TiPtS4 in P-3m1, neutral S-on-Pt antisite, 36-atom cell, from the pure elements
functional: rVV10
formation enthalpy: 2.13 eV

Fe2Pt in I4_1/amd
functional: r2SCAN
D(E) averaged from about 0.4 eV below to about 0.4 eV above E_F: 0.714 states/eV per atom
spin polarization near the Fermi level: -65.22 %
maximum local spin moment: 3.140 μ_B

Ba2CaS3 in P-3m1, substitutional Na on the Ba site (Na_Ba), 1 in every 8 substituted
functional: DD-RSH-CAM
remark: doubtful: the k-mesh, or the interpolation on it, may be too coarse
calculated widest DOS gap near the Fermi level E_F: 3.364 eV
calculated ε(lowest unoccupied) − ε(highest occupied): 0.000 eV
total magnetic moment per cell: 0.500 μ_B
maximum local spin moment: 0.038 μ_B

Ag2O3 in Fdd2, In substituting for Ag, 12.5% In
functional: r2SCAN
calculated widest DOS gap near the Fermi level E_F: 0.424 eV
calculated ε(lowest unoccupied) − ε(highest occupied): 0.424 eV

AgBa6N in R-3
functional: r2SCAN
cell parameter a: 7.670 Å
c-axis lattice parameter: 22.14 Å

Pb7Se2Te5 in P-1, neutral Se-on-Te antisite (site 1 of 3), 28-atom cell
functional: PBEsol
avg. 1NN radial relaxation around the defect (+ outward, − inward): -0.099 Å
largest host-atom relaxation distance: 0.114 Å

Zr4AuAs in P4/mcc
functional: r2SCAN
D(E) averaged from about 0.4 eV below to about 0.4 eV above E_F: 0.737 states/eV per atom

IrRh8 in I4/mmm, (001) facet, film thickness 5.7 Å
functional: mTASK
calculated VBM–CBM gap: 0.00 eV

BC3Cr8 in C2
functional: PET-OMat-S (machine-learned potential)
highest Gamma-point phonon wavenumber of the calculated cell: 636.2 1/cm
mixing enthalpy with respect to Fddd Cr2B and Fddd Cr2C: -6.444 meV/atom

CoGeO3 in C2/c, (001) facet, film thickness 9.9 Å
functional: r2SCAN
electron affinity (EA): 4.63 eV

Au2InZr3 in P4/mmm, neutral vacancy on the In sublattice (V_In), 24-atom host supercell, chemical potentials taken from the elemental phases
functional: r2SCAN+SOC
remark: doubtful: it includes the strain energy of another functional's geometry
formation enthalpy: 2.89 eV

CdSeTeZn in R3m, neutral vacancy on the Se sublattice (V_Se), 28-site supercell
functional: HSE06
calculated widest DOS gap near the Fermi level E_F: 1.443 eV
calculated ε(lowest unoccupied) − ε(highest occupied): 1.443 eV